crystal & space group & system & measured & functional & remark & result \\
\hline
cubic zirconium mononitride & - & (110) facet, 4.9 Å thick film & ZrN (Fm-3m): work function 3.9 eV & PBE & - & electron work function 3.16 eV \\
MnBiSbTe$_{4}$ & R3m, rhombohedral & two-dimensional (2D) nanosheet, 1L nanosheet & - & SCAN & - & highest spin moment of any atom 4.307 μ_B \\
chalcopyrite copper indium selenide & I$\bar{4}$2d, tetragonal & (110) facet, 8.3 Å thick film & - & PBE & - & surface formation energy 0.31 J m-2 \\
H$_{2}$NiSO$_{5}$ & C2/c, monoclinic & - & - & HSE06 & - & net spin moment 0.22 μB per atom \\
wurtzite AlSb & P63mc & (11-20) surface, 13.0 Å film & AlSb (zincblende, F-43m): electron affinity 3.65 eV & HSE06@PBE & - & electron affinity (EA) 3.60 eV \\
orthorhombic CaCl2 & Pnnm & (001) surface, 6.2 Å film & - & HSE06 & - & electron affinity (EA) 1.53 eV \\
ordered Ta$_{0.5}$Nb$_{0.5}$N & Imm2, orthorhombic & (100) facet, 8.7 Å thick film & - & PBE & doubtful: it includes the strain energy of another functional's geometry & surface formation energy 3.03 J m-2 \\
ZrSnS$_{3}$Se & P3m1, trigonal & Sb substituting for Se, sublattice concentration 1/4 & - & PBE+D3(BJ) & - & substitutional energy 1.48 eV \\
HfZr$_{2}$N$_{3}$ & P$\bar{3}$m1, trigonal & (10$\bar{1}$0) facet, 11.1 Å thick film & - & PBE & doubtful: it includes the strain energy of another functional's geometry & surface formation energy 2.56 J m-2 \\
ε-Ag3Sn & Pmmn & (100) surface, 7.3 Å film & - & PBE & - & electron work function 4.36 eV \\
ordered Ge$_{0.5}$Si$_{0.5}$O$_{2}$ & I$\bar{4}$, tetragonal & Ga substituting for Si, +2.25% (001) epitaxial strain, dopant fraction 1/4 & - & HSE06 & - & calculated largest spacing between adjacent energy levels near the Fermi level 5.200 eV; calculated energy gap between occupied and unoccupied states 0.000 eV; cell spin magnetic moment 1 μ_B; highest spin moment of any atom 0.206 μ_B \\
hexagonal molybdenum(IV) telluride & - & two-dimensional (2D) nanosheet, 4 layers thick & - & LDA & - & cleavage energy 0.25 J m-2 \\
Mg$_{2}$SnZn$_{3}$S$_{3}$Se$_{3}$ & P31m, trigonal & (10$\bar{1}$0) facet, 6.0 Å thick film & - & PBE & - & electron affinity (EA) 3.59 eV \\
thorium oxide sulfide & P4/nmm, tetragonal & (100) facet, 3.9 Å thick film & - & HSE06 & - & ionization potential 7.19 eV \\
ScCuS$_{2}$ & P3m1, trigonal & (11$\bar{2}$0) facet, 9.3 Å thick film & - & PBEsol & - & ⟨d$_{NN}$⟩ 2.296 Å; slab thickness d between the centres of the outermost atoms 7.652 Å; minimum interatomic distance 2.199 Å \\
Ag$_{4}$Pb$_{2}$HfSnSe$_{8}$ & C2, monoclinic & - & - & SevenNet-l3i5 (machine-learned potential) & - & maximum zone-centre vibrational frequency of the computational cell 197.5 1/cm; enthalpy of mixing ΔH$_{mix}$ from the I$\bar{4}$ end members Ag$_{2}$PbSnSe$_{4}$ and Ag$_{2}$PbHfSe$_{4}$ -4.412 meV/atom \\
Al$_{2}$InGa$_{3}$Sb$_{6}$ & C2, monoclinic & - & - & PBEsol & - & density of states within about 0.4 eV of the Fermi energy 0.386 states/eV per atom; enthalpy of mixing ΔH$_{mix}$ from the C222 end members InGaSb$_{2}$ and AlGaSb$_{2}$ -0.745 meV/atom \\
FeB-type titanium monosilicide & Pnma, orthorhombic & (010) facet, 7.3 Å thick film & - & PBEsol & doubtful: it includes the strain energy of another functional's geometry & surface formation energy 2.15 J m-2 \\
Ga$_{6}$As$_{5}$N & P31m, trigonal & - & - & PBEsol & - & bulk modulus K 80 GPa \\
delta-tungsten mononitride & - & (11$\bar{2}$0) facet, 4.3 Å thick film & WN (phase not stated): work function 5 eV & PBE & - & electron work function 4.39 eV \\
HgMgZnSe$_{3}$ & P1, triclinic & - & - & MACE-MPA-0 (machine-learned potential) & - & enthalpy of mixing ΔH$_{mix}$ from the Imm2 end members HgZn$_{2}$Se$_{3}$ and HgMg$_{2}$Se$_{3}$ 5.307 meV/atom \\
ordered LaAl$_{1.5}$In$_{0.5}$ & Pmm2, orthorhombic & Hg substituting for Al (next to 3 Al), sublattice concentration 1/12 & - & r²SCAN & doubtful: it includes the strain energy of another functional's geometry & substitutional energy -0.06 eV \\
L10 iron palladium & - & (110) facet, 5.7 Å thick film & - & PBEsol & - & electron work function 4.76 eV \\
HfCd & P4/nmm, tetragonal & (110) facet, 6.4 Å thick film & - & PET-MAD-S 1.6 (machine-learned potential) & - & surface formation energy 1.67 J m-2 \\